{"formula": "HfZrN2", "sg": "P4/mmm", "case": "+2% biaxial strain in the (100) plane", "xc": "PBEsol", "density of states within about 0.2 eV of the Fermi level [states/eV per atom]": 0.306, "mean Fermi velocity [10⁵ m/s]": 10.12, "energy relative to the unstrained cell [meV/atom]": 14.91, "mean in-plane stress, positive in tension [GPa]": 10.21}
{"formula": "SrCaRu2O6", "sg": "I-42m", "case": "at 8 GPa", "xc": "PBEsol", "density of states within about 0.2 eV of the Fermi level [states/eV per atom]": 0.636, "spin polarisation near the Fermi level [%]": -16.08, "largest spin moment on one atom [μB]": 0.727}
{"formula": "SrPbGe2O6", "sg": "P4/mmm", "xc": "PBEsol", "density of states within about 0.2 eV of the Fermi level [states/eV per atom]": 0.009}
{"formula": "SiSn", "sg": "Ama2", "xc": "PBEsol", "remark": "doubtful", "density of states within about 0.2 eV of the Fermi level [states/eV per atom]": 0.103}
{"formula": "NbWMo3", "sg": "Fmm2", "xc": "PBEsol", "density of states within about 0.2 eV of the Fermi level [states/eV per atom]": 0.504}
{"formula": "NbMoS2Se2", "sg": "P3m1", "case": "+0.8% biaxial strain in the (0001) plane", "xc": "PBE", "density of states within about 0.2 eV of the Fermi level [states/eV per atom]": 0.479}
{"formula": "ordered Sn₀.₁Ge₀.₉", "sg": "R3m, no. 160", "case": "-3.6% uniaxial strain along [1-100], other dimensions held", "xc": "PBE", "remark": "doubtful: the k-mesh, or the interpolation on it, may be too coarse", "density of states within about 0.2 eV of the Fermi level [states/eV per atom]": 0.052}
{"formula": "FeBNP", "sg": "P6̄m2, no. 187", "xc": "LDA", "remark": "not the ground state", "density of states within about 0.2 eV of the Fermi level [states/eV per atom]": 0.603, "mean Fermi velocity [10⁵ m/s]": 2.788, "spin polarisation near the Fermi level [%]": 36.61, "largest spin moment on one atom [μB]": 1.032}
{"formula": "CaYAl8", "sg": "Cmmm", "case": "+1.2% uniaxial strain along [010]", "xc": "LDA", "density of states within about 0.2 eV of the Fermi level [states/eV per atom]": 0.469, "energy relative to the unstrained cell [meV/atom]": 0.595, "uniaxial stress, positive in tension [GPa]": 1.046}
{"formula": "NbRu", "sg": "P6̄m2, no. 187", "case": "on the lattice of MoRu", "xc": "PBE", "density of states within about 0.2 eV of the Fermi level [states/eV per atom]": 1.039, "mean Fermi velocity [10⁵ m/s]": 4.636}
{"formula": "GaTaS₂Se₂", "sg": "P2/m, no. 10", "xc": "PBEsol", "density of states within about 0.2 eV of the Fermi level [states/eV per atom]": 0.212}
{"formula": "NbSbCl", "sg": "P3m1, no. 156", "xc": "PBE+D3(BJ)", "density of states within about 0.2 eV of the Fermi level [states/eV per atom]": 0.537, "mean Fermi velocity [10⁵ m/s]": 4.195}
{"formula": "BaZrIn₆", "sg": "P4/mmm, no. 123", "case": "+2% uniaxial strain along [001], other dimensions held", "xc": "PBEsol", "density of states within about 0.2 eV of the Fermi level [states/eV per atom]": 0.477, "energy relative to the unstrained cell [meV/atom]": 1.879, "uniaxial stress, positive in tension [GPa]": 1.719}
{"formula": "B2 PdIn", "xc": "r²SCAN", "density of states within about 0.2 eV of the Fermi level [states/eV per atom]": 0.306}
{"formula": "ordered Ba₀.₅Sr₀.₅RuO₃", "sg": "P4/mmm, no. 123", "case": "-4.5% biaxial strain in the (001) plane, other dimensions held", "xc": "LDA", "density of states within about 0.2 eV of the Fermi level [states/eV per atom]": 0.855}
{"formula": "PtPdSi2", "sg": "Pmc21", "case": "+0.75% uniaxial strain along [010]", "xc": "PBE", "density of states within about 0.2 eV of the Fermi level [states/eV per atom]": 0.253, "energy relative to the unstrained cell [meV/atom]": 0.388, "uniaxial stress, positive in tension [GPa]": 1.220}